Calculated properties

- hydroxylated α-cristobalite SiO$_{2}$(101) (single silanols, 4.9 OH/nm²), band of the O-H stretch of weakly hydrogen-bonded OH bonded to Si (the lower in wavenumber of 2 such; one mode per cell) at the reacting site before the step O-H* + Hf(NEt2)4 → O-Hf(NEt2)3* + HNEt2, cell area 1.6 nm²: rev-vdW-DF2 (remark: such values missed their lab check in r2SCAN+rVV10) harmonic wavenumber 3540 cm-1